DFT results

We ran optB88-vdW//rev-vdW-DF2 on the decomposition of surface-bound CHCCHCHC to surface-bound CCHCHC and CH on silicon-terminated NbSi2(10-12) (remark: not checked against measurements) and found that its ΔE_rxn (species adsorbed separately) is -0.40 eV.

When the reaction MoOCl4 → MoOCl3* + Cl* on a-Al2O3 (7.2 OH/nm²) (1.11 nm² cell) is calculated with HSE06-D3(BJ)//r²SCAN+rVV10 (remark: not checked against measurements; one patch of a glass that a learned potential made; the slab has a lower form), the energy of the adsorbed products relative to the separated reactants is -1.43 eV.

We ran RPBE//rev-vdW-DF2 on the splitting of adsorbed MoF6 into adsorbed MoF5 and one F adatom on the Si-terminated (112) face of tetragonal MoSi2 precovered with fluorine at an areal density of 9.7 atoms/nm² (1.24 nm² cell) (remark: this method puts whole depositions too far uphill; the surface itself rearranges; the layer rearranges into a higher form than its reference, and a lower one may exist; an adsorbed state may be short-lived; it may split as it lands; may include a further rebuilding of the surface) and found that its ΔE_rxn (species adsorbed separately) is 1.12 eV.

We ran rev-vdW-DF2 on the step TaCl2* + H* → TaCl* + HCl* on Al3Ta(110) with Al termination (remark: this method puts whole depositions too far uphill) and found that its ΔE_rxn (species adsorbed separately) is 1.69 eV.

We ran RPBE//rev-vdW-DF2 on the reaction Si2* → 2 Si* on Si-terminated CoSi2(111) (remark: not checked against measurements) and found that its ΔE_rxn (species adsorbed separately) is -0.49 eV.

When decomposition of chemisorbed OH into hydrogen and oxygen adatoms on Rh(111) pre-covered with 7.9 oxygen atoms per nm² (1.01 nm² cell) is calculated with rev-vdW-DF2 (remark: not checked against measurements; the layer rearranges into a higher form than its reference, and a lower one may exist; the search may have missed a lower arrangement of the layer), the ΔE_rxn (species adsorbed separately) is 0.35 eV.

When the reaction [CH2O3S]H* + RuO4 → [CH2O3S]ORuO2(OH)* at a full inhibitor layer of methanesulfonic acid (bound by MeSO3H + OH* → CH3SO3* + H2O; 0.7 per nm²) on methyl-functionalized amorphous SiO2 (model of SiOCH) with 2.8 Si-CH3/nm² and 1.4 OH/nm² (1.45 nm² cell) is calculated with optB88-vdW//r²SCAN+rVV10 (remark: not checked against measurements; one patch of a glass that a learned potential made; the slab may have a lower form), the energy of the adsorbed products relative to the separated reactants is -0.67 eV.

We ran RPBE//rev-vdW-DF2 on the reaction SiCl3OCH(CH3)2* → SiCl2OCH(CH3)2* + Cl* on Si-terminated C54-TiSi2(111) (remark: not checked against measurements) and found that its ΔE_rxn (species adsorbed separately) is -0.28 eV.

When the reaction Ti(CH3)2Cp2* → Ti(CH3)Cp2* + CH3* on Al-terminated Al3Ti(110) is calculated with optB88-vdW//rev-vdW-DF2 (remark: this method puts whole depositions too far uphill), the ΔE_rxn (species adsorbed separately) is -0.34 eV.

When the elementary step RuH(PF2)(PF3)* + * → Ru(PF2)(PF3)* + H* on Ru(0001) is calculated with RPBE//rev-vdW-DF2 (remark: this method puts whole depositions too far uphill), the ΔE_rxn (species adsorbed separately) is 0.02 eV.

When the reaction Ni(Me-amd)* + H* → Ni* + HMe-amd* on Si-terminated NiSi2(111) (HMe-amd: N,N'-dimethylacetamidine, Me-amd: N,N'-dimethylacetamidinate) is calculated with optB88-vdW//rev-vdW-DF2 (remark: this method puts whole depositions too far uphill), the ΔE_rxn (species adsorbed separately) is 0.82 eV.

We ran optB88-vdW//rev-vdW-DF2 on the surface reaction HCOOH(ads) + Cl(ads) → HCOO(ads) + HCl(ads) on W(110) (remark: not checked against measurements) and found that its ΔE_rxn (species adsorbed separately) is 1.25 eV.

We ran RPBE//rev-vdW-DF2 on the reaction Ni(iPr-amd)* + H* → Ni* + HiPr-amd* on Ni/Si-terminated NiSi(111) (HiPr-amd: N,N'-diisopropylacetamidine, iPr-amd: N,N'-diisopropylacetamidinate) (remark: this method puts whole depositions too far uphill) and found that its ΔE_rxn (species adsorbed separately) is 0.73 eV.

When the reaction SiHBr2* → SiBr2* + H* on Si-terminated ZrSi2(021) (axes c < a < b) is calculated with rev-vdW-DF2 (remark: not checked against measurements), the ΔE_rxn (species adsorbed separately) is -0.41 eV.

When the reaction Al(N(CH3)2)2(iPr-amd)* → Al(N(CH3)2)2* + iPr-amd* on Al/Ni-terminated NiAl(110) (iPr-amd: N,N'-diisopropylacetamidinate) is calculated with rev-vdW-DF2 (remark: this method puts whole depositions too far uphill), the ΔE_rxn (species adsorbed separately) is -0.08 eV.

We ran HSE06-D3(BJ)//r²SCAN+rVV10 on the reaction Mg(C5H5)2(g) + NH2* → NH(MgC5H5)* + C5H6(g) (exchange with a surface group; the two bonds swap partners) at a surface In atom on otherwise adsorbate-free InN(10-10) surface (a neighbouring N bears H, 1.61 nm² cell) (remark: not checked against measurements; the surface rearranged as it relaxed) and found that its E(separated products) − E(separated reactants) is -0.58 eV, its product-complex energy relative to the separated reactants (products adsorbed, not yet desorbed) is -1.73 eV and its E_des of the gaseous product is 1.15 eV.

When the reaction Mo(CO)6 → Mo(CO)5* + CO* at a full inhibitor layer of 1,2,4-triazole (bound by triazole → C2H3N3*; 2.6 per nm²) on bare Mo(110) (1.54 nm² cell) is calculated with rev-vdW-DF2//r²SCAN+rVV10 (remark: not checked against measurements; other bonds change too; the inhibitors move aside, over an unknown barrier), the energy of the adsorbed products relative to the separated reactants is -1.81 eV.

When the reaction CH3C(O)NCH* → CH3C(O)NC* + H* on Ir(111) is calculated with RPBE//rev-vdW-DF2 (remark: not checked against measurements), the ΔE_rxn (species adsorbed separately) is -0.44 eV.

When the reaction ZrCl4 → ZrCl3* + Cl* at a full inhibitor layer of butanethiol (bound by BuSH → C4H9S* + ½ H2; 5.6 per nm²) on bare TiN(100) slab (1.78 nm² cell) is calculated with r²SCAN+rVV10 (remark: not checked against measurements; other bonds change too; the inhibitors move aside, over an unknown barrier; the reference layer relaxed to a lower form), the energy of the adsorbed products relative to the separated reactants is 0.77 eV.

When the reaction SiCl2CH2CHCH2* → CH2CHCH2* + SiCl2* on Si-terminated MnP-type RhSi(011) (axes b < a < c) is calculated with optB88-vdW//rev-vdW-DF2 (remark: not checked against measurements), the ΔE_rxn (species adsorbed separately) is -0.18 eV.

We ran rev-vdW-DF2 on r²SCAN+rVV10 geometries on the reaction Si-CH3 + NH3 → Si-NH2 + CH4 of one molecule with one Si-CH3 bond in hydrogenated amorphous silicon carbonitride (SiCN:H) with 39% H (modelled as Si36N22C28H54) (at one 1.87 Å bond picked as typical, with the attacked Si bonded to 1 N and 3 C, and the leaving C to 3 H and 1 Si at angles of 105°, 113° and 116° to the bond) (remark: the same calculation in r2SCAN+rVV10 missed its lab check on reaction energies; the glass is a bond-switching model) and found that its ΔE_rxn (vs. free molecule + empty glass, by-product removed to the gas phase, negative = favourable) is -0.74 eV.

When the reaction Ru(EtCp)2 → Ru(EtCp)* + EtCp* (Ru(EtCp)2 = bis(ethylcyclopentadienyl)ruthenium) at a full inhibitor layer of (dimethylamino)trimethylsilane (bound by SiMe3(NMe2) → SiC5H14N* + ½ H2; 2.0 per nm²), less one molecule per cell, on bare Co(0001) (1.47 nm² cell) is calculated with rev-vdW-DF2//r²SCAN+rVV10 (remark: not checked against measurements), the energy of the adsorbed products relative to the separated reactants is -1.55 eV.

We ran HSE06-D3(BJ)//r²SCAN+rVV10 on the reaction O-[C3H9Si]* + Hf(NMe2)4 → O-Hf(NMe2)3* + [C3H9Si]NMe2 (Hf(NMe2)4 = tetrakis(dimethylamido)hafnium) at a full inhibitor layer of methoxytrimethylsilane (bound by SiMe3(OMe) + H* → SiC3H9* + CH4O; 2.5 per nm²) on a-HfO2 (6.7 OH/nm²) (1.19 nm² cell) (remark: not checked against measurements; one patch of a glass that a learned potential made; other bonds change too) and found that its energy of the adsorbed products relative to the separated reactants is -0.29 eV and its E(separated products) − E(separated reactants) is -0.28 eV.

When NiO(Me-amd)* decomposition to NiO* and Me-amd* on Ni(111) (Me-amd: N,N'-dimethylacetamidinate) is calculated with RPBE//rev-vdW-DF2 (remark: this method puts whole depositions too far uphill), the ΔE_rxn (species adsorbed separately) is 0.33 eV.